Simulation summary

HSE06 predicts that barium-site calcium in tetragonal perovskite BaTiO<sub>3</sub> (1 in 8) (remark: doubtful: it includes the strain energy of another functional's geometry) has a substitution energy E<sub>sub</sub> of 0.16 eV.
PBEsol gives orthorhombic Sc<sub>2</sub>Pt<sub>5</sub>Zn [Pbam, orthorhombic] (remark: without LO-TO splitting) a top zone-centre optical mode of 266 1/cm.
r2SCAN+D3(BJ) predicts that the neutral cadmium vacancy in rhombohedral Cd<sub>3</sub>Sn<sub>3</sub>WO<sub>12</sub> [R3, rhombohedral] (38-atom cell) has a total magnetization of the cell of 2 μ_B and a maximum site-projected spin moment of 0.690 μ_B.
r²SCAN predicts that RbLiTeCl6 [P312] has an E<sub>form</sub> of -1.38 eV atom⁻¹.
HSE06 gives tellurium-site antimony in tetragonal CdHg<sub>2</sub>SeTe<sub>2</sub> [I-4m2, tetragonal] (1 in 10) a computed maximum gap around the Fermi energy of 0.238 eV and a computed electronic gap between occupied and empty levels of 0.000 eV.
r²SCAN gives rhombohedral ordered Cs<sub>0.75</sub>K<sub>0.25</sub>HfTe<sub>2</sub> [R3m, rhombohedral] an atomic volume of 33.7 Å³ per atom.
r²SCAN predicts that cubic Lu<sub>6</sub>Al<sub>2</sub>N [Fm-3m, cubic] has a ν (Hill average) of 0.222, a polycrystalline longitudinal sound velocity of 3.898 km s⁻¹, an aggregate shear-wave velocity V<sub>S</sub> of 2.329 km s⁻¹ and an elastic Debye temperature θ<sub>D</sub> of 273.3 K.
optB88-vdW gives Pt substituting for Au (9-fold site) in BaAu3Si [I4mm] (1 in 15) an average DOS within approximately ±0.4 eV of the Fermi level of 0.413 states/eV per atom.
r²SCAN predicts that the (110) face of orthorhombic Pd<sub>2</sub>NiTe<sub>2</sub> [Ibam, orthorhombic] (10.9 Å film) has an average DOS within approximately ±0.2 eV of the Fermi level of 0.570 states/eV per atom.
PBEsol gives the (110) face of monoclinic Sr<sub>5</sub>N<sub>2</sub>S<sub>2</sub> [C2/m, monoclinic] (13.4 Å film) a γ<sub>surf</sub> of 0.67 J/m^2.
optB88-vdW gives rhombohedral InAu<sub>2</sub>Sb [R-3m, rhombohedral] a computed VBM–CBM gap of 0.00 eV.
r²SCAN predicts that YScAsTe [R3m] has a unit-cell edge length a of 4.040 Å, a unit-cell edge length c of 21.19 Å, a calculated density of 5.593 g/cm3, a mean NN distance of 2.822 Å and a smallest interatomic separation of 2.698 Å.
SOGGA predicts that trigonal Mo<sub>3</sub>MnGa<sub>2</sub>C<sub>2</sub> [P3m1, trigonal] has an average DOS within approximately ±0.2 eV of the Fermi level of 0.519 states/eV per atom, a spin polarization around the Fermi energy of -31.37 % and a maximum site-projected spin moment of 2.043 μ_B.
BEEF-vdW gives platinum-site iron in cubic V<sub>7</sub>Pt [Im-3m, cubic] (1 in 4) (remark: doubtful: it includes the strain energy of another functional's geometry) a substitution energy E<sub>sub</sub> of 0.71 eV.
HSE06 predicts that the (100) face of tetragonal K<sub>2</sub>NaNbSe<sub>4</sub> [I-42m, tetragonal] (15.9 Å film) has a mean NN distance of 2.717 Å.
PBEsol+DMFT predicts that cubic MoNi<sub>7</sub> [Fm-3m, cubic] has a largest paramagnetic-state d-shell local moment at long times of 0.436 μ_B and a largest instantaneous d-shell magnetic moment of 1.801 μ_B.
LDA gives the (11-20) surface of HgZn4S2Te3 [R3m] (6.2 Å film) a VBM depth below vacuum of 5.49 eV.
PET-OMAD-S (machine-learned potential) gives tetragonal SrPdSi<sub>3</sub> [I4mm, tetragonal] (remark: without LO-TO splitting) a top zone-centre optical mode of 363 1/cm.
r2SCAN+D3(BJ)-ATM gives Se substituting for Te in LuAgTe2 [P-3m1] (1 in 18) a substitution energy E<sub>sub</sub> of -0.65 eV.
PBEsol predicts that hafnium-site tungsten in tetragonal ordered Mg<sub>0.5</sub>Zn<sub>0.5</sub>Hf<sub>0.5</sub>Zr<sub>0.5</sub> [P4mm, tetragonal] (1 in 8) has an average DOS within approximately ±0.4 eV of the Fermi level of 0.724 states/eV per atom.
r2SCAN+rVV10 gives the neutral calcium vacancy in rhombohedral CaCrF<sub>6</sub> [R-3, rhombohedral] (32-atom cell) a total magnetization of the cell of 6 μ_B and a maximum site-projected spin moment of 1.721 μ_B.
AM05 predicts that the (001) face of orthorhombic ZrAuAl<sub>2</sub> [Cmcm, orthorhombic] (13.4 Å film) has a WF of 3.95 eV.
HSE12s gives neutral antisite carbon on the silicon sublattice (next to 1 C) in monoclinic ordered Sn<sub>0.5</sub>Si<sub>2</sub>Ge<sub>1.5</sub>C [Cm, monoclinic] (30-atom cell) an average DOS within approximately ±0.4 eV of the Fermi level of 0.096 states/eV per atom.
PBEsol gives Cu2ZnGeS2TeSe [#1] an E<sub>mix</sub> (ref. Cu<sub>2</sub>ZnGeS<sub>2</sub>Te<sub>2</sub> and Cu<sub>2</sub>ZnGeS<sub>2</sub>Se<sub>2</sub>, both C2) of 7.230 meV atom⁻¹.